Q: What does r²SCAN give for orthorhombic Al3CoY [Pnma, #62]?
A: The energy of formation is -0.51 eV per atom.

Q: What does r2SCAN+U give for LiNiPaO4 [Imma]?
A: The energy of formation is -2.73 eV per atom.

Task: estimate the r²SCAN result for rhombohedral In8Ni6Mg [R-3, #148].
Answer: energy of formation -0.23 eV per atom

Q: What does r2SCAN+U give for rhombohedral Ru3CuO12 [R3c, #161]?
A: The energy of formation is -0.78 eV per atom.